Computed values

formula & space group & functional & formation energy [eV per atom] \\
\hline
TlSc$_5$Te$_8$ & C2/m & r²SCAN+rVV10 & -1.32 \\